crystal; space group; functional; result
MgVP4O12; C2/c; r²SCAN+U; saturation magnetic polarisation J_s 0.16 T
lead barysilite (Pb3Si2O7); -; r2SCAN; "O 2p orbital occupancy per atom 5.1; DOS-weighted average of E − E_VBM over occupied O 2p states -3.25 eV"
uranium nickel arsenide UNi2As2; P4/nmm, #129; r2SCAN; volume per atom 16 Å³ per atom
Pd5AuSn3 intermetallic; P63/mcm, #193; r2SCAN; "unscreened intraband plasma energy 4.48 eV; smallest eigenvalue of the unscreened plasma frequency tensor 4.35 eV; lowest plasmon energy ħω_pl 11.79 eV; localised surface plasmon Q factor (−ε_1/ε_2) for 633 nm light 0.37; solar energy absorption of an opaque layer 39 %; VLT (10 nm film) 33 %"